[PBE] ZrWGe₄ in #3, +0.5% biaxial strain in the (001) plane: a-axis length = 6.905 Å, unit-cell parameter b = 5.052 Å, lattice parameter c = 8.701 Å, calculated density = 9.283 g/cc, nearest-neighbor distance averaged over all atoms = 2.681 Å, minimum first-shell distance around W = 2.669 Å
[r2SCAN] SiC in #8: a-axis length = 11.37 Å, unit-cell parameter b = 3.093 Å, lattice parameter c = 5.071 Å, calculated density = 3.016 g/cc, nearest-neighbor distance averaged over all atoms = 1.809 Å, lattice angle β of the conventional cell = 98.14 degrees [measured: SiC (4-layer polytype, P63mc): density = 3.18 g/cm³ (ceramic, sintered, mixed 4H/6H, powder with 0.38 wt% O)]
[PBEsol] Mg₂ZrO₄ in #74, +2% uniaxial strain along [010]: a-axis length = 6.041 Å, unit-cell parameter b = 6.433 Å, lattice parameter c = 8.555 Å, calculated density = 4.072 g/cc, nearest-neighbor distance averaged over all atoms = 2.042 Å, minimum first-shell distance around O = 2.015 Å
[PBEsol] 4H-BaRuO₃ in #194, -1.5% biaxial strain in the (0001) plane: a-axis length = 5.618 Å, lattice parameter c = 9.544 Å, calculated density = 7.293 g/cc, nearest-neighbor distance averaged over all atoms = 2.145 Å, minimum first-shell distance around O = 1.973 Å, distance from O to its farthest first-shell neighbor = 1.988 Å [measured: unstrained BaRuO3 (4H, P63/mmc): a = 5.73, c = 9.5 Å (ceramic)]
[PBEsol] HfZr3O8 in Pmm2, -2.4% uniaxial strain along [010]: a-axis length = 3.631 Å, unit-cell parameter b = 6.984 Å, lattice parameter c = 5.178 Å, calculated density = 7.338 g/cc, nearest-neighbor distance averaged over all atoms = 2.061 Å, minimum first-shell distance around O = 2.043 Å
[PBEsol] SiO₂ in #1, +0.5% biaxial strain in the (001) plane: a-axis length = 4.974 Å, unit-cell parameter b = 7.167 Å, lattice parameter c = 7.104 Å, calculated density = 1.905 g/cc, nearest-neighbor distance averaged over all atoms = 1.631 Å, minimum first-shell distance around Si = 1.620 Å [measured: unstrained SiO2 (α-tridymite, triclinic (pseudo-orthorhombic), P1): density = 2.281 g/cm³]
[PBEsol] GaAlNP in Pmm2: a-axis length = 3.487 Å, unit-cell parameter b = 3.530 Å, lattice parameter c = 4.896 Å, calculated density = 3.904 g/cc, nearest-neighbor distance averaged over all atoms = 2.063 Å
[PBE] Ge3Si13 in Cm, +1% uniaxial strain along [100]: a-axis length = 25.88 Å, unit-cell parameter b = 3.900 Å, lattice parameter c = 6.755 Å, calculated density = 2.851 g/cc, nearest-neighbor distance averaged over all atoms = 2.386 Å, minimum first-shell distance around Si = 2.364 Å
[PBE] CrRuB in #51: a-axis length = 10.53 Å, unit-cell parameter b = 2.877 Å, lattice parameter c = 6.207 Å
[r2SCAN] FePdNi₆ in #123: a-axis length = 3.569 Å, lattice parameter c = 7.098 Å, calculated density = 9.450 g/cc, nearest-neighbor distance averaged over all atoms = 2.480 Å
[PBEsol] HfTiC₂ in #123: a-axis length = 3.166 Å, lattice parameter c = 4.461 Å, calculated density = 9.300 g/cc, nearest-neighbor distance averaged over all atoms = 2.231 Å
[PBEsol] SnPtSe₄, isolated sheet: a-axis length = 3.754 Å, unit-cell parameter b = 6.486 Å, nearest-neighbor distance averaged over all atoms = 2.539 Å, vertical distance between the top and bottom atoms = 3.000 Å